DFT results

We ran LAK on r2SCAN geometries on an In atom (bonded to 5 O; to 6 O without the defect; 2.33 Å from the defect) at an O vacancy (charge +2; the missing O was bonded to 2 In and 1 Zn; nearest metals Zn at 2.0 Å, In at 2.1 Å, In at 2.3 Å, Zn at 2.7 Å and Zn at 3.1 Å) in a-InGaZnO4 (remark: such values missed their lab check, which had only other elements; a learned potential made the glass) and found that its ¹¹⁵In quadrupolar coupling constant C_Q is -259 MHz.